Crystal & Symmetry & Case & Functional & Remark & Result \\
\hline
Si-site vacancy at the Pd/Si-terminated surface of the Fe$_{2}$P-type Pd$_{2}$Si(0001) slab & - & ideal cut, lowest-energy termination & DFT (r2SCAN) & this method missed its lab check on pure metals' adatoms; the crystal distorts easily, so it may depend on the cell & saddle-point energy for migration relative to the initial site 0.97 eV; activation energy Q for diffusion, formation plus migration, at exact stoichiometry and 300 °C 1.80 eV \\
monoclinic gallium(III) oxide & - & fluorine interstitial migration, path: the lowest for long-range travel along one line, charge -1 & DFT-PBEsol & not checked against measurements & activation barrier for hopping 0.44 eV; pressure derivative of the migration barrier, dE_m/dP -2.1 Å3; slope of migration energy vs. tensile biaxial strain in the (001) plane 22 meV/%; strain derivative of the migration barrier for uniaxial stress along [100] (tensile strain positive) 58 meV/% \\
IrAl$_{3}$ & No. 194 & aluminum vacancy (V$_{\mathrm{Al}}$) & DFT-PBEsol & the same calculation in r2SCAN missed its lab check on diffusion in compounds; the crystal distorts easily, so it may depend on the cell & migration barrier in the basal plane 0.01 eV; migration energy E$_{m}$ (∥ c) 0.57 eV \\
B4 zinc(II) oxide & - & potassium interstitial migration, path: the lowest for long-range travel within one plane, charge +1 & hybrid DFT (HSE06) & not checked against measurements & activation barrier for hopping 0.35 eV \\
TaB2 & P6/mmm & Al migration by the vacancy mechanism, on Ta's site, paired with a vacancy of Ta & HSE06 on r2SCAN geometries & not checked against measurements; a hybrid on so coarse a k-mesh is unreliable in a metal; activation energies built on it missed their lab check & in-plane migration barrier, (001) plane 5.30 eV \\
the Hf adatom on Si-terminated C49 HfSi2(021) & - & top atoms shifted to the lowest form found in the cut's own cell & DFT-PBEsol & the same calculation in r2SCAN missed its lab check on pure metals' adatoms; a lower path may exist; may include the magnetism of the slab's underside; uses lower magnetic states in which it wasn't relaxed & migration energy E$_{m}$ for motion along [100] 0.75 eV; activation energy Q for [100] diffusion, formation plus migration, at exact stoichiometry and 300 °C 3.01 eV; diffusion barrier E$_{m}$ perpendicular to [100] 1.15 eV; activation energy for diffusion perpendicular to [100] (formation + migration), stoichiometric crystal at 300 °C 3.41 eV \\
Al$_{3}$Os$_{2}$ & No. 139 & Al–vacancy pair on the Os sublattice & DFT-PBEsol & the same calculation in r2SCAN missed its lab check on diffusion in compounds; uses lower magnetic states in which it wasn't relaxed & migration barrier in the basal plane 2.14 eV; basal-plane diffusion activation energy Q, E$_{f}$ + E$_{m}$, stoichiometric composition at 300 °C 5.05 eV; basal-plane migration barrier relative to the lowest metastable state on the path 1.96 eV \\
fcc aluminum & - & diffusion of aluminum-site platinum via aluminum vacancies, path: the lowest for long-range travel & DFT (r2SCAN) & - & activation barrier for hopping 1.15 eV \\
ZrB2 & P6/mmm & Ni migration by the interstitial mechanism & optB86b-vdW on r2SCAN geometries & not checked against measurements & in-plane migration barrier, (001) plane 1.67 eV; activation energy for migration in three dimensions 1.94 eV; relative energy of the true interstitial configuration, referenced to the most stable configuration with the atom on a host site 1.39 eV; direct interstitial hopping barrier (no intermediate substitutional configuration) 0.28 eV \\
rock-salt TiN & Fm-3m & O migration by the vacancy mechanism, path: the lowest for long-range travel, on N's site, paired with a vacancy of N & DFT-PBEsol & not checked against measurements & activation barrier for hopping 3.25 eV \\
tungsten disilicide (WSi$_{2}$) & No. 139 & ruthenium diffusing by the vacancy mechanism, on W's site, paired with a vacancy of W & PBEsol on r2SCAN geometries & not checked against measurements; an upper bound; activation energies built on it missed their lab check & in-plane migration barrier, (001) plane 6.81 eV; upper-bound activation energy for migration in three dimensions 8.49 eV; E$_{saddle}$,max (solute hops) − E$_{min}$ (solute–vacancy pair) 5.10 eV \\
TaN & P-6m2 & Ni migration by the interstitial mechanism & HSE06 on r2SCAN geometries & not checked against measurements; a hybrid on so coarse a k-mesh is unreliable in a metal & in-plane migration barrier, (001) plane 4.43 eV \\
4H-silicon carbide & - & vanadium interstitial migration, path: the lowest for long-range travel within one plane, charge +2 & hybrid DFT (HSE06) & not checked against measurements & activation barrier for hopping 3.47 eV; pressure derivative of the migration barrier, dE_m/dP 4.8 Å3 \\
dinickel silicide (Ni$_{2}$Si) & No. 62 & interstitial silicon (Si$_{\mathrm{i}}$) & RPBE & the same calculation in r2SCAN missed its lab check on diffusion in compounds; its lowest form is Si on Ni's site plus Ni interstitial & migration energy E$_{m}$ (∥ c) 0.79 eV; activation enthalpy for diffusion parallel to c, ΔH$_{f}$ + ΔH$_{m}$, at stoichiometry and 300 °C 4.62 eV; transition-state energy for migration along the c axis, referenced to the unreconstructed defect 0.36 eV \\
Al vacancy on Al/Ta-terminated D022 Al3Ta(112) & - & ideal cut & RPBE & the same calculation in r2SCAN missed its lab check on pure metals' adatoms; its lowest form is Ta vacancy plus Ta on Al's site & migration energy E$_{m}$ for motion along [11-1] 1.91 eV; activation energy Q for [11-1] diffusion, formation plus migration, at exact stoichiometry and 300 °C 2.97 eV; barrier height for diffusion in the [11-1] direction (lowest metastable state on the path taken as zero) 1.09 eV; diffusion barrier E$_{m}$ perpendicular to [11-1] 1.68 eV; activation energy for diffusion perpendicular to [11-1] (formation + migration), stoichiometric crystal at 300 °C 2.74 eV; ΔE$_{mig}$ (⊥ [11-1], relative to lowest metastable state on path) 0.86 eV \\
titanium (Ti) & No. 194 & silicon diffusing by the vacancy mechanism, on Ti's site, paired with a vacancy of Ti & PBEsol on r2SCAN geometries & not checked against measurements & in-plane migration barrier, (001) plane 1.12 eV; upper-bound activation energy for migration in three dimensions 1.43 eV; E$_{saddle}$,max (solute hops) − E$_{min}$ (solute–vacancy pair) 1.12 eV; solute–vacancy binding energy (positive = attractive) 0.05 eV \\